Calculations on a (100) slab of In2GaAlTe4 in C2, monoclinic (film 10.5 angstroms in thickness) with r2SCAN (remark: doubtful: the cells may differ in a second way, such as a distortion that only some of them made, so their differences needn't come from the stated change) yield a calculated energy band gap of 0.42 eV.
Calculations on Cd2Pb2P3Sb in C2, monoclinic with r2SCAN yield a calculated energy band gap of 0.00 eV.
With HSE06, we obtain for the (110) surface of half-Heusler HfRhAs in F-43m (10.6 Å film) a calculated energy band gap of 0.19 eV.
With HSE06, we obtain for a (010) slab of In2Au2Sn in P21/m, monoclinic (film 9.4 angstroms in thickness) a calculated energy band gap of 0.00 eV.
Calculations on Ti3Ge in Cmcm, orthorhombic with HSE12s yield a calculated energy band gap of 0.00 eV.
Calculations on a (101) thin film of Ti4PtZn (thickness of about 9 Å, with substitution of the outermost Ti by Nb) with HSE06 yield a calculated energy band gap of 0.00 eV.
With HISS, we obtain for a (11-20) slab of InAlO3 in R3c, rhombohedral (film 5.1 angstroms in thickness) a calculated energy band gap of 4.03 eV.
With r2SCAN, we obtain for Ca3Ga2O6 in I4/mmm, tetragonal a calculated energy band gap of 2.24 eV.